Crystal; Space group; Functional; Maximum PM-phase persistent d-shell moment [μ_B]; Maximum instantaneous local moment of a d shell [μ_B]
BiVO3; No. 161; PBEsol+DMFT; 1.935; 2.135